First-principles data

zincblende SiGe, V_{Si}-C_{Si} pair, alloy with ordered site occupancy, spin-only moment 1 μ_B at charge state -1, 0 μ_B at charge state -2
functional: DD-r2SCAN
remark: the spin is unsure; the same atoms are lower as another defect
transition level above valence band (-1/-2): 0.76 eV
transition level below conduction band (-1/-2): 0.34 eV

TiN(100) slab with N/Ti termination and a NH adsorbate layer, in-plane cell area 1.07 nm²
functional: optB88-vdW//rev-vdW-DF2
remark: not checked against measurements; the surface itself rearranges; may be far too high, as forms that rebuild the surface were set aside
mean formation energy per adsorbate (7.5 per nm², against NH3(g) and H2(g)): 0.78 eV

Al7BN8 [Cm], P_{i} center, ordered phase of the alloy
functional: HSE06
remark: a lower state may be missing; a further charge may be stable; this method missed its lab check
highest stable charge: 3 e
lowest stable charge: -3 e

a free-standing (001) film of 6 cation layers cut from polar orthorhombic (Pca21) HfO2, polar axis c, with 3 H2O taken up on each face per 26 Å² cell, faces named by its polarization as cut
functional: r2SCAN+rVV10
remark: not checked against measurements; the film left that phase as it relaxed, and what it became depends on the search
mean Bader charge of H2O bound to no cations (at the polarization's negative face): 0.02 e